Computed values

Compound  Case  Functional  Remark  Stable charge across the gap of amorphous In2O3 [e]
near-interfacial V_O in an amorphous HfO2/In2O3 bilayer, both layers amorphous  4.2 Å into the amorphous In2O3 from interface 2, at a site bonded to 4 In  TASK  one site in one model; shallow levels aren't counted; the defect moves or rebonds away from this site; a lower structure may be missing  2